* Sc2MgTiO (P4/mmm, No. 123): r²SCAN real part ε_1 of the complex permittivity for 633 nm light 0.53, imaginary relative permittivity (2nk) at 633 nm 15
* MnNi2Ga2 (P-3m1, No. 164): r²SCAN real part ε_1 of the complex permittivity for 633 nm light -2.5, imaginary relative permittivity (2nk) at 633 nm 15
* HfZr2AuN (P4/mmm, No. 123): r²SCAN real part ε_1 of the complex permittivity for 633 nm light 9.0, imaginary relative permittivity (2nk) at 633 nm 22
* YRhP (P-6m2): r²SCAN real part ε_1 of the complex permittivity for 633 nm light -6.0, imaginary relative permittivity (2nk) at 633 nm 14
* BaAg2TeSe4 (I222, No. 23): r2SCAN+rVV10 real part ε_1 of the complex permittivity for 633 nm light 4.9, imaginary relative permittivity (2nk) at 633 nm 11
* Ir2ZnSn2 (Immm, No. 71): r²SCAN real part ε_1 of the complex permittivity for 633 nm light -2.9, imaginary relative permittivity (2nk) at 633 nm 10
* Li4NiCuGa2 (P-4m2, No. 115): r²SCAN real part ε_1 of the complex permittivity for 633 nm light -11, imaginary relative permittivity (2nk) at 633 nm 9.3
* Mn2ZnC (R3m, No. 160): r²SCAN real part ε_1 of the complex permittivity for 633 nm light 0.78, imaginary relative permittivity (2nk) at 633 nm 19
* YCo2Ga (R-3m): r²SCAN real part ε_1 of the complex permittivity for 633 nm light -4.6, imaginary relative permittivity (2nk) at 633 nm 20
* YbYAgS3 (C2/m): r²SCAN real part ε_1 of the complex permittivity for 633 nm light 6.8, imaginary relative permittivity (2nk) at 633 nm 1.4
* BiSb2 (Cm, No. 8): r2SCAN+rVV10 real part ε_1 of the complex permittivity for 633 nm light -8.9, imaginary relative permittivity (2nk) at 633 nm 50
* TiNb2Ir9 (P4/mmm, No. 123): r²SCAN real part ε_1 of the complex permittivity for 633 nm light 24, imaginary relative permittivity (2nk) at 633 nm 42